When K$_3$H$_2$Br (P$\bar{3}$m1) is calculated with PBEsol+D3(BJ)-ATM, the CBM effective mass is 0.47 m_0.
When Ni5SiAs (P4/mmm) (-1% uniaxial strain along [001]) is calculated with PET-OMat-S (machine-learned potential), the volume is 11.8 Å3/atom.
We ran DFT-PBEsol on TiIr (Cmmm) and found that its bulk modulus B is 246 GPa.
We ran DFT (r2SCAN) on Zr$_2$Pt$_2$GaSb (I$\bar{4}$2d) ([110] axis strained uniaxially by +1.6%) and found that its avg. transverse strain ε$_T$ is -0.463 %.
We ran DFT-PBEsol on Ba$_2$AlTaO$_6$ (P4/mmm) and found that its elastic-constant Debye temperature T$_D$ is 549.4 K.
We ran hybrid DFT (HSE06) on BeCuGaSe3 (Cm) and found that its volume is 20.3 Å3/atom.
Measurements on ScNi (Pm-3m) find a = 3.171 Å (CsCl type). When ScNi (Pm$\bar{3}$m) is calculated with DFT (r2SCAN), the a-axis length is 3.147 Å, the density is 5.523 g/cm3 and the average nearest-neighbor distance is 2.725 Å.
Experimentally, AlP (F-43m) has a formation enthalpy of -39.8 kcal/mol (298 K). We ran hybrid DFT (HSE06) on wurtzite AlP (remark: doubtful: it includes the strain energy of another functional's geometry) and found that its ΔE$_f$ is -0.73 eV per atom.
We ran HISS on ScInN (R$\bar{3}$m) and found that its density of states within about 0.2 eV of the Fermi energy is 0.267 states/eV per atom.
When Cd$_4$ZnSeTe$_4$ (R3m) is calculated with DFT (r2SCAN), the volume is 32.6 Å3/atom.
We ran hybrid DFT (HSE06) on SrSnSSe (P4/mmm) and found that its ΔE$_f$ is -1.29 eV per atom.
When NaTl2GaF6 (P-3m1) is calculated with DFT-PBEsol (remark: without LO-TO splitting), the highest optical phonon frequency at Γ is 493 cm⁻¹.
We ran revPBE0 on Sb$_2$ScAlO$_6$ (R3m) (sheared by +2.25% between the [1$\bar{1}$00] and [0001] axes) and found that its theoretical minimum direct band gap is 5.230 eV.
When Ta$_2$CN (P3m1) is calculated with DFT (r2SCAN) (remark: without LO-TO splitting), the highest optical phonon frequency at Γ is 680 cm⁻¹.
When Ta$_3$Nb$_2$ (I4/mmm) is calculated with DFT (LDA), the theoretical bandgap is 0.00 eV.
We ran DFT-PBEsol on In$_2$Ga$_2$NAs$_3$ (Cm) and found that its minimum optical phonon frequency ω$_{min}$ at the Γ point (imaginary modes negative) is 39.01 cm⁻¹.
We ran hybrid DFT (HSE06) on Ti$_3$GaC (Cmcm) and found that its elastic-constant Debye temperature T$_D$ is 655.7 K.
When Ca$_3$SeC$_3$ (P$\bar{6}$m2) (-1% (0001) biaxial strain) is calculated with DD-RSH-CAM, the theoretical minimum direct band gap is 3.195 eV.
We ran DFT (LDA) on Al$_7$GaC$_2$O$_8$ (Cm) (remark: doubtful: it includes the strain energy of another functional's geometry) and found that its energy relative to the composition-weighted average of Al$_4$CO$_4$ and Ga$_4$CO$_4$ in their Cmc21 forms is 1.800 meV atom⁻¹.
When YNi2Al (P63/mmc) is calculated with DFT (r2SCAN), the volume is 16.5 Å3/atom.
When WZrTa$_2$Ge$_2$ (I4mm) (same cell size and shape as HfZrTa$_2$Ge$_2$) is calculated with WC, the density of states within about 0.2 eV of the Fermi energy is 0.625 states/eV per atom.
We ran DFT (r2SCAN) on AgCo$_4$Sn (F$\bar{4}$3m) (remark: doubtful; without LO-TO splitting) and found that its highest optical phonon frequency at Γ is 324 cm⁻¹.
When NbTiMo2Si4 (Pm) is calculated with DFT (r2SCAN), the density is 6.353 g/cm3, the average nearest-neighbor distance is 2.519 Å, the a-axis length is 4.857 Å, the lattice parameter b is 3.992 Å, the cell length c is 6.003 Å and the conventional-cell β is 91.69 °.
We ran DFT (LDA) on Zn$_3$Ga (I4/mmm) and found that its volume is 14.3 Å3/atom.